{"compound": "Ho3Pt4", "space_group": "R-3", "method": "r2SCAN", "elastic tensor component C15 [GPa]": -4.1}
{"compound": "CaAuZnGe2", "space_group": "I-4m2", "method": "r2SCAN", "interband contribution to ε2 at 3 eV": 22, "interband contribution to ε2 at 5 eV": 6.3}
{"compound": "Au5 Cu6 Zn1", "space_group": "Immm", "method": "r2SCAN", "copper 3d occupation number per atom": 9.8, "mean energy of the filled copper 3d states measured from the Fermi level [eV]": -2.66, "gold 5d occupation number per atom": 9.8, "mean energy of the filled gold 5d states measured from the Fermi level [eV]": -4.97, "zinc 3d occupation number per atom": 10, "mean energy of the filled zinc 3d states measured from the Fermi level [eV]": -7.73}
{"compound": "As3 La1 Ni4", "space_group": "P4/mmm", "method": "r2SCAN", "mean Bader basin volume V_Bader of La [Å3]": 21.2, "mean Bader basin volume V_Bader of Ni [Å3]": 12.5, "mean Bader basin volume V_Bader of As [Å3]": 18.8}